Simulation summary

Within PBE, the (010) surface of NbWMo2 [Cmmm] (4.5 Å film) is found to have a density of electronic states g(E) within roughly 0.2 eV on either side of the Fermi level of 0.922 states/eV per atom.

The (001) surface of Ti2CN [Pmmn] (18.1 Å film) was studied in PBEsol, where its density of electronic states g(E) within roughly 0.2 eV on either side of the Fermi level equals 0.328 states/eV per atom.

Within WC, a nanosheet of LaYC₂I₂ [Cm] (1 layer) is found to have a density of electronic states g(E) within roughly 0.2 eV on either side of the Fermi level of 0.277 states/eV per atom.

A thin (111)-oriented layer of Co (about 14 Å thick) was studied in LDA (VWN), where its density of electronic states g(E) within roughly 0.2 eV on either side of the Fermi level equals 1.151 states/eV per atom, its spin polarisation in the vicinity of the Fermi level equals -71.72 % and its largest local spin magnetic moment μ_spin equals 1.746 μB.